Simulation summary

crystal; symmetry; functional; result
B6Ba2O12Pb; R-3c; r²SCAN shifted to the HSE06 gap; "ordinary index no at 589 nm (E ⊥ c) 1.76; refractive index along the c axis at 589 nm 1.68"
C4H5N3O2; P2_1/c; r²SCAN+rVV10 shifted to the HSE06 gap; "refractive index for 589 nm light polarised at an angle of 36° to the a-axis 1.45; refractive index for 589 nm light polarised parallel to the b-axis 1.77; principal refractive index at 589 nm (axis inclined 48° to c) 1.83"
LiBaMnS3; P21/m; r²SCAN shifted to the HSE06 gap; "refractive index for 589 nm light polarised parallel to the b-axis 2.37; principal refractive index at 589 nm (axis inclined 47° to c) 2.40; refractive index for 589 nm light polarised at an angle of 20° to the a-axis 2.78"
Li2NdDyO2Se2; P4mm; r²SCAN shifted to the HSE06 gap; "ordinary index no at 589 nm (E ⊥ c) 2.37; refractive index along the c axis at 589 nm 2.27"
K2LaSe4Sm; P2/m; r²SCAN+rVV10 shifted to the HSE06 gap; "refractive index n for 589 nm light polarised normal to (001) 2.30; refractive index for 589 nm light polarised parallel to the b-axis 2.49; a-axis refractive index at 589 nm 2.49"
BaCl9Cs3Sr2; P-3m1; r²SCAN+rVV10 shifted to the HSE06 gap; "ordinary index no at 589 nm (E ⊥ c) 1.61; refractive index along the c axis at 589 nm 1.62"
HPbSe; P2_1/c; r²SCAN+rVV10 shifted to the HSE06 gap; "a-axis refractive index at 589 nm 2.65; refractive index along the c axis at 589 nm 4.42; refractive index for 589 nm light polarised parallel to the b-axis 4.44"
CuPCl; R-3m; r²SCAN+rVV10 shifted to the HSE06 gap; "ordinary index no at 589 nm (E ⊥ c) 2.63; refractive index along the c axis at 589 nm 3.17"
RbCoH4; C2/m; r²SCAN shifted to the HSE06 gap; "refractive index for 589 nm light polarised parallel to the b-axis 1.81; refractive index along a* (λ = 589 nm) 1.82; refractive index along the c axis at 589 nm 3.62"
F5SiTl; Imm2; r²SCAN shifted to the HSE06 gap; "a-axis refractive index at 589 nm 1.49; refractive index for 589 nm light polarised parallel to the b-axis 1.48; refractive index along the c axis at 589 nm 1.49"
CdCl2I2In2; C2/m; r²SCAN+rVV10 shifted to the HSE06 gap; "principal refractive index at 589 nm (axis inclined 56° to c) 2.41; refractive index for 589 nm light polarised parallel to the b-axis 2.51; refractive index for 589 nm light polarised at an angle of 21° to the a-axis 2.57"
Li3Lu(BO3)2; P21/c; r²SCAN shifted to the HSE06 gap; "refractive index for 589 nm light polarised parallel to the b-axis 1.66; principal refractive index at 589 nm (axis inclined 28° to c) 1.67; refractive index for 589 nm light polarised at an angle of 57° to the a-axis 1.69"
Cr3H9O15S2; P1; r²SCAN+U+rVV10 shifted to the HSE06 gap; "principal refractive index at 589 nm (axis inclined 26° to c) 1.73; index of refraction at 589 nm for light polarized almost perpendicular to the ac-plane 1.75; refractive index for 589 nm light polarised at an angle of 53° to the a-axis 1.76"
Cl8CrNaPb2; P2/m; r²SCAN+U+rVV10 shifted to the HSE06 gap; "refractive index for 589 nm light polarised parallel to the b-axis 2.04; refractive index for 589 nm light polarised at an angle of 41° to the a-axis 2.06; principal refractive index at 589 nm (axis inclined 40° to c) 2.06"
CdCuF6Rb; Imma; r²SCAN shifted to the HSE06 gap; "a-axis refractive index at 589 nm 1.64; refractive index for 589 nm light polarised parallel to the b-axis 1.71; refractive index along the c axis at 589 nm 1.68"
C2H9N4O4P; Cc; r²SCAN+rVV10 shifted to the HSE06 gap; "refractive index for 589 nm light polarised parallel to the b-axis 1.53; principal refractive index at 589 nm (axis inclined 21° to c) 1.67; refractive index for 589 nm light polarised at an angle of 14° to the a-axis 1.70"
C14H22Cl4N2NiO10; P-1; r²SCAN+rVV10 shifted to the HSE06 gap; "refractive index for 589 nm light polarised at an angle of 37° to the a-axis 1.60; principal refractive index at 589 nm (axis inclined 21° to c) 1.68; refractive index at 589 nm in a direction 18° from the b axis 1.76"
CsNaSb; I4/mmm; r²SCAN+rVV10 shifted to the HSE06 gap; "ordinary index no at 589 nm (E ⊥ c) 2.66; refractive index along the c axis at 589 nm 3.30"
CoCm2(SO4)2(TeO3)2; P-1; r²SCAN+U shifted to the HSE06 gap; "principal refractive index at 589 nm (axis inclined 33° to c) 1.82; principal refractive index at 589 nm (axis inclined 59° to c) 1.89; refractive index for 589 nm light polarised at an angle of 25° to the a-axis 1.91"
Cu2KMg2O12V3; C2/c; r²SCAN shifted to the HSE06 gap; "principal refractive index at 589 nm (axis inclined 23° to c) 1.94; refractive index for 589 nm light polarised at an angle of 46° to the a-axis 2.02; refractive index for 589 nm light polarised parallel to the b-axis 2.06"
GaKO12P4; C2/m; r²SCAN shifted to the HSE06 gap; "refractive index for 589 nm light polarised at an angle of 38° to the a-axis 1.53; refractive index for 589 nm light polarised parallel to the b-axis 1.53; principal refractive index at 589 nm (axis inclined 27° to c) 1.54"
AgGeLiO3; Pnma; r²SCAN shifted to the HSE06 gap; "a-axis refractive index at 589 nm 2.07; refractive index for 589 nm light polarised parallel to the b-axis 2.19; refractive index along the c axis at 589 nm 2.13"
Li10Zn4O9; P42/nmc; r²SCAN shifted to the HSE06 gap; "ordinary index no at 589 nm (E ⊥ c) 1.78; refractive index along the c axis at 589 nm 1.76"
Cs2Zn3S4; Ibam; r²SCAN+rVV10 shifted to the HSE06 gap; "a-axis refractive index at 589 nm 2.22; refractive index for 589 nm light polarised parallel to the b-axis 2.22; refractive index along the c axis at 589 nm 2.16"
MgCd5P2Cl6; P-3m1; r²SCAN+rVV10 shifted to the HSE06 gap; "ordinary index no at 589 nm (E ⊥ c) 2.16; refractive index along the c axis at 589 nm 2.24"
Pb3O2(CO3); Pnma; r²SCAN+rVV10 shifted to the HSE06 gap; "a-axis refractive index at 589 nm 2.31; refractive index for 589 nm light polarised parallel to the b-axis 2.33; refractive index along the c axis at 589 nm 2.16"
La2AgF8; C2/m; r²SCAN shifted to the HSE06 gap; "589 nm index of refraction with vibration direction nearly normal to (001) 1.53; refractive index for 589 nm light polarised at an angle of 7° to the a-axis 1.62; refractive index at 589 nm in a direction 6° from the b axis 1.66"
CrMn3O8; P6_3mc; r²SCAN+U shifted to the HSE06 gap; "ordinary index no at 589 nm (E ⊥ c) 3.54; refractive index along the c axis at 589 nm 3.11"
CrLi4O6Pd; C2; r²SCAN shifted to the HSE06 gap; "589 nm index of refraction with vibration direction nearly normal to (001) 2.25; refractive index for 589 nm light polarised parallel to the b-axis 2.53; refractive index for 589 nm light polarised at an angle of 5° to the a-axis 2.73"
F6MoY; R-3; r²SCAN+U shifted to the HSE06 gap; "ordinary index no at 589 nm (E ⊥ c) 1.50; refractive index along the c axis at 589 nm 1.51"
Tl2Mn(H2P2O7)2·2H2O; P-1; r²SCAN+U shifted to the HSE06 gap; "refractive index at 589 nm in a direction 58° from the b axis 1.63; refractive index at 589 nm in a direction 46° from the b axis 1.64; principal refractive index at 589 nm (axis inclined 26° to c) 1.67"
Fe2MgO6Pd; R3; r²SCAN+U shifted to the HSE06 gap; "ordinary index no at 589 nm (E ⊥ c) 2.86; refractive index along the c axis at 589 nm 2.84"